{"formula": "MgCd3SeTe3", "sg": "Pmm2", "case": "-2% uniaxial strain along [010]", "xc": "HSE06", "calculated minimum direct band gap [eV]": 1.646}